DFT results

- Cu2O(100) (native Cu oxide model, 5.6 bridging OH/nm²) vs. methylated a-SiO2 (SiOCH model, 2.8 Si-CH3/nm² and 1.4 OH/nm²), initial uptake of bis(ethylcyclopentadienyl)ruthenium after the inhibitor ethanol (100 Pa; a layer with a one-molecule gap in each cell wherever it stays), precursor pressure of 10 Pa: transition-state theory on optB88-vdW//r²SCAN+rVV10 (no better than guessing on published processes) (remark: r2SCAN+rVV10 missed its lab check on sticking probabilities; first steps on ideal surfaces, not a film's selectivity; one patch of a glass that a learned potential made; the limits are for a further step that takes 1 s or no time; the slab may have a lower form; this approach missed its lab check on selectivity; uptake on SiOCH is rough; uptake on oxidised Cu is rough) lower limit of log10 of the uptake rate on oxidised Cu over that on SiOCH at 150 °C -1.9, upper limit of the base-10 logarithm of the uptake rate on oxidised copper relative to SiOCH at 150 °C 1.8